Ru$_2$CsAs$_2$ (I4/mmm, No. 139); r2SCAN; electron-phonon resistivity at 300 K: 32.5 uOhm cm